Calculations on the recoil ejection of AsCl from the surface of pristine GaAs(110) after an uptake of 1.5 Cl atoms nm⁻² (T = 0 K, supercell area 1.35 nm², one trajectory following a 6.19 eV outward normal recoil of the whole AsCl species, with its As atom 1.99 Å deeper than the topmost atom and 3 As–Ga bonds to the surface) with r2SCAN molecular dynamics yield a change in AsCl height from 0 to 16.25 fs of 0.520 Å, a change in AsCl height from 0 to 33.61 fs of 1.03 Å, a change in AsCl height from 0 to 52.86 fs of 1.52 Å, a change in AsCl height from 0 to 76.21 fs of 2.01 Å, a change in AsCl height from 0 to 107.47 fs of 2.53 Å and a change in AsCl height from 0 to 147.66 fs of 3.02 Å.